Calculations on an O atom (in C2H7O3Si; bonded to 2 O) of the adsorbed product of the step O-SiHMe2* + O3 → O-SiMe2(OOOH)* (earlier: SiH2Me2 binds at O-H and loses H as H2) on OH-terminated α-cristobalite SiO₂(101) bearing 4.9 single Si–OH groups per square nanometer (surface coverage 0.61 nm⁻²) with r2SCAN+rVV10 (remark: the product may have lower forms) yield a shortest bond length O-O of 1.42 Å, a longest bond length O-O of 1.45 Å and a height above the adsorbate-free surface's top heavy atom of 2.4 Å.